Calculated properties

[r²SCAN on HSE06 geometries] tetragonal rutile SnO2, silver atom occupying a tin lattice site (Ag_Sn), charge 0, spin 1/2, about C2h symmetry, nucleus: O with 1 Ag at 2.02 Å and 2 Sn at 2.08 Å, 2.02 Å from the atom with the most spin, mean of 2 alike: quadrupole coupling eQVzz/h of ¹⁷O = 8.97 MHz, net spin on the atom (in its Voronoi cell) = 0.030 electrons
[DD-PBE0 on HSE06 geometries] hafnon (HfSiO4), nickel atom occupying a hafnium lattice site (Ni_Hf), charge -2, spin 1, about C2v symmetry, nucleus: O with 1 Si at 1.61 Å, 1 Hf at 2.16 Å and 1 Ni at 2.20 Å, 2.2 Å from the atom with the most spin, mean of 2 alike (remark: the sign means little, as η is near 1): quadrupole coupling eQVzz/h of ¹⁷O = -2.83 MHz